rhombohedral AgSn2Sb [R-3m] by PET-OMat-S (machine-learned potential) -> bulk modulus B 44 GPa
orthorhombic InPd4Sb3 [Imm2] by MACE-MPA-0 (machine-learned potential) -> bulk modulus B 93 GPa
tetragonal Cs2MgBr4 [I4/mmm] by revPBE0 -> bulk modulus B 12 GPa
tetragonal Fe2NiGa [P4/mmm] by PET-OMat-S (machine-learned potential) -> bulk modulus B 143 GPa
tetragonal TiNbWAl [P4mm] by PET-OMat-S (machine-learned potential) -> bulk modulus B 158 GPa
La4InTe3 [I4/mmm] by GGA-PBEsol -> bulk modulus B 57 GPa
triclinic ordered CuAl0.75Ga0.25Se0.5Te1.5 [P1] by MACE-MPA-0 (machine-learned potential) -> bulk modulus B 48 GPa
rhombohedral PdPt3Se8 [R-3] by r2SCAN meta-GGA -> bulk modulus B 112 GPa
Mg4AgAu5InHg [P2/m] by r2SCAN meta-GGA -> bulk modulus B 90 GPa
tetragonal Ba4IrRh3Sb4F4 [I-42m] by PET-MAD-S 1.6 (machine-learned potential) -> bulk modulus B 54 GPa
tetragonal Ru4NiAl5 [P4/mmm] by MACE-MPA-0 (machine-learned potential) -> bulk modulus B 184 GPa
tetragonal ordered Ti2Mo0.5W0.5Cr3 [I4/mmm] by MACE-MPA-0 (machine-learned potential) -> bulk modulus B 187 GPa